Crystal; Space group; Functional; Result
Ca2YbAsCl3; P4/mmm; r²SCAN+rVV10; "quadrupole coupling size (As) 1.26 MHz; highest NQR line (As) 0.629 MHz"
thallium bismuth cadmium oxide TlBiCd2O6; P21/c; r2SCAN; "field gradient Vzz (Tl) 25.3 ×10²¹ V/m²; field gradient's asymmetry (Tl) 0.75; field gradient Vzz (Bi) 5.49 ×10²¹ V/m²; field gradient's asymmetry (Bi) 0.40; quadrupole coupling size (Bi) 56.0 MHz; highest NQR line (Bi) 9.22 MHz"